With HSE, we obtain for neutral V_Cs (10-fold site) in Cs₃CdBr₅ (#140) (36-atom cell, from the pure elements) (remark: doubtful: it includes the strain energy of another functional's geometry) an energy of formation of 5.44 eV. Calculations on neutral V_Co (site 1 of 5) in Co₇Ni₅ (#25) (36-atom cell, Ni-rich) with r²SCAN (remark: doubtful: it includes the strain energy of another functional's geometry) yield an energy of formation of 1.60 eV. With PET-MAD-S 1.6 (machine-learned potential), we obtain for neutral Rh_Mo in Mo₂RhPt (#123) (32-atom cell, from the pure elements) an energy of formation of 0.11 eV. Calculations on neutral Cu_As (4-fold site) in Ca₂AgCu₄As₃ (#115) (30-atom cell, from the pure elements) with PET-MAD-S 1.6 (machine-learned potential) yield an energy of formation of 1.54 eV. With r2SCAN+rVV10, we obtain for neutral V_Ta (4-fold site) in TaMoS₃Te (#6) (24-atom cell, from the pure elements) an energy of formation of 3.72 eV. With PET-MAD-S 1.6 (machine-learned potential), we obtain for neutral V_W (next to 6 N) in TaW₂CN₂ (#156) (24-atom cell, from the pure elements) an energy of formation of -0.99 eV. Calculations on neutral Ag_Ir (14-fold site) in Sc₄Ir₃Ag (#166) (32-atom cell, from the pure elements) with PET-MAD-S 1.6 (machine-learned potential) yield an energy of formation of 1.72 eV. With PET-OMat-S (machine-learned potential), we obtain for neutral Sbᵢ in In₆AlSb₇ (#146) (42-atom cell, from the pure elements) an energy of formation of 2.20 eV.